Calculated properties

Calculations on W–Cl bond cleavage (WCl* → W* + Cl*) on the I-covered (4.8 atoms/nm²) Si termination of tetragonal WSi₂(112) (1.24 nm² cell) with rev-vdW-DF2 (remark: the saddle has no imaginary mode on a rigid slab; the surface itself rearranges; the layer rearranges into a higher form than its reference, and a lower one may exist) yield a d_TS(W-Cl), breaking bond of 3.82 Å, a net charge on the adsorbate at the saddle point (Bader partitioning) of -0.49 e and a change in forward activation energy on including zero-point energy of 0.00 eV.